Simulation summary

LAK on r2SCAN geometries run on a-InGaZnO4 obtained at a quenching rate of 270 K ps⁻¹, O atom (bonded to 2 In, 1 Ga and 1 Zn; to 1 In and 3 Zn without the defect; 2.76 Å from the defect) at an O vacancy holding one H (charge -1; as H on metal; the missing O was bonded to 1 In and 3 Zn; nearest metals In at 1.6 Å, In at 1.8 Å, Zn at 2.0 Å, Zn at 3.6 Å and In at 3.9 Å) (remark: such values missed their lab check; a learned potential made the glass; metals trap two of the electrons, and in HSE06 such forms are almost never as stable as charge +1; includes a lasting rearrangement of the glass) finished: ¹⁷O QCC (C_Q) = 2.87 MHz